We ran r2SCAN on the (110) surface of HfAu5Zn4 (P4/mmm) (6.6 Å film) and found that its surface energy is 1.06 J/m².